Computed values

Bis(ethylcyclopentadienyl)ruthenium adsorbed on a full inhibitor layer of methanethiol (bound by MeSH → CH3S* + ½ H2; 6.2 per nm²) on bare TiN(100) (1.78 nm² cell) was studied in optB88-vdW//r2SCAN+rVV10 (remark: not checked against measurements), where its ΔE_ads for the molecularly adsorbed state (negative = stable) equals -0.91 eV.
Within optB88-vdW//r2SCAN+rVV10, phenol adsorbed on model SiOCH: methylated a-SiO₂, 2.8 Si-CH₃ nm⁻², 1.4 OH nm⁻² (1.45 nm² periodic slab model) (remark: not checked against measurements; one patch of a glass that a learned potential made; the slab may have a lower form) is found to have a ΔE_ads for the molecularly adsorbed state (negative = stable) of -1.02 eV.
Within ωB97M-V//r2SCAN+rVV10, WF6 adsorbed on a full inhibitor layer of acetic acid (bound by AcOH + OH* → C2H3O2* + H2O; 5.4 per nm²) on a-Al₂O₃ with a surface OH coverage of 7.2 per nm² (1.11 nm² periodic slab model) (remark: not checked against measurements; one patch of a glass that a learned potential made; the reference layer relaxed to a lower form; the slab has a lower form) is found to have a ΔE_ads for the molecularly adsorbed state (negative = stable) of -0.50 eV.
Tricarbonyl(trimethylenemethane)ruthenium adsorbed on a full inhibitor layer of butylphosphonic acid (bound by BuPO3H2 → PC4H10O3* + ½ H2; 5.4 per nm²) on clean W(110) (1.48 nm² periodic slab model) was studied in optB88-vdW//r2SCAN+rVV10 (remark: not checked against measurements), where its ΔE_ads for the molecularly adsorbed state (negative = stable) equals -0.60 eV.
Tetrakis(dimethylamido)hafnium adsorbed on a full inhibitor layer of acetic acid (bound by AcOH + NH2* → C2H3O2* + NH3; 4.3 per nm²), less one molecule per cell, on amorphous Si3N4 with 4.3 NH2 and 4.3 NH per nm² (1.16 nm² cell) was studied in rev-vdW-DF2//r2SCAN+rVV10 (remark: not checked against measurements; one patch of a glass that a learned potential made; the slab has a lower form), where its ΔE_ads for the molecularly adsorbed state (negative = stable) equals -0.94 eV.
Within rev-vdW-DF2//r2SCAN+rVV10, tetrakis(tert-butoxo)hafnium adsorbed on clean Cu(111) (1.48 nm² periodic slab model) (remark: this method missed its lab check on desorption) is found to have a ΔE_ads for the molecularly adsorbed state (negative = stable) of -0.87 eV.
Within rev-vdW-DF2//r2SCAN+rVV10, (diisopropylamino)silane adsorbed on a full inhibitor layer of (dimethylamino)trimethylsilane (bound by SiMe3(NMe2) → SiC5H14N* + ½ H2; 1.9 per nm²) on clean Ru(0001) (1.57 nm² periodic slab model) (remark: not checked against measurements) is found to have a ΔE_ads for the molecularly adsorbed state (negative = stable) of -0.49 eV.
Within HSE06-D3(BJ)//r2SCAN+rVV10, MoO2Cl2 adsorbed on a full inhibitor layer of butanethiol (bound by BuSH + OH* → C4H9S* + H2O; 2.7 per nm²), less one molecule per cell, on a-TiO₂ with a surface OH coverage of 4.1 per nm² (1.46 nm² periodic slab model) (remark: not checked against measurements; includes a rearrangement of the surface; one patch of a glass that a learned potential made) is found to have a ΔE_ads for the molecularly adsorbed state (negative = stable) of -1.50 eV.